DFT results

* AlB2-type zirconium boride [No. 191], substitutional O on the B site (O_B), 1 in 16: DFT-r2SCAN substitution energy 1.4 eV
* orthorhombic In₂GaAs₂Sb [No. 44], (010) face, 19.6 Å film: DFT-PBE nearest-neighbor distance averaged over all atoms 2.592 Å, film thickness (nucleus to nucleus) 17.77 Å, closest atom–atom distance 2.499 Å